A (10-11) slab of ε-tantalum nitride [#189] was studied in r²SCAN, where its WF equals 4.0 eV. As measured, TaN (phase not stated) has a work function of 4.3 eV (film, approximate, gate metal).
A (103) slab of Hf2Si (dihafnium silicide) [#140] was studied in r²SCAN, where its WF equals 3.8 eV.
The (001) surface of SrIr2Ge2 [I4/mmm] was studied in LDA, where its WF equals 2.1 eV.
A (311) slab of Ir5Sc3Si2 [#127] was studied in r2SCAN+rVV10, where its WF equals 4.4 eV.
A (101) slab of germanium-II was studied in r²SCAN, where its WF equals 4.8 eV. When Ge (Fd-3m) is measured, the work function is 4.4 eV (300 K).
A (10-1) slab of Nb2Se2S [#11] was studied in r2SCAN+rVV10, where its WF equals 4.8 eV.
Within r²SCAN, a (112) slab of Ag4O3 [#141] is found to have a WF of 5.5 eV.
A (110) slab of Zn4Pt2U [#136] was studied in r²SCAN, where its WF equals 4.0 eV.
Within r²SCAN, a (01-15) slab of Cu3RhMg2 [#166] is found to have a WF of 4.2 eV.
Within r²SCAN, a (011) slab of Fe4Tc [#69] is found to have a WF of 4.3 eV.
Within r²SCAN, a (150) slab of GaLa2N [#63] is found to have a WF of 2.7 eV.
The (11-2) surface of HfTi5N4 [C2/m] was studied in r²SCAN, where its WF equals 3.2 eV.
A (11-20) slab of Cu3Si (tricopper silicide) [#194] was studied in r²SCAN, where its WF equals 4.7 eV.
Within r2SCAN+rVV10, the (110) surface of La3Sn [Pm-3m] is found to have a WF of 2.9 eV.
A (001) slab of Ag2Mg2Li [#63] was studied in r²SCAN, where its WF equals 3.8 eV.
A (10-17) slab of Sn2Hf5 [#166] was studied in r²SCAN, where its WF equals 4.1 eV.